TaV (Cmmm); r2SCAN+rVV10; E_f 0.1 eV per atom
WTe2 (Pmn21); r2SCAN+rVV10; E_f -0.1 eV per atom; vs lab value: formation enthalpy = -38 kJ/mol (single crystal, 298.15 K, fluorine combustion calorimetry)
Cs2PtI4 (P4/mmm); r2SCAN+rVV10; E_f -1.1 eV per atom
CaAuPb (P-6m2, hexagonal); DFT-r2SCAN; E_f -0.7 eV per atom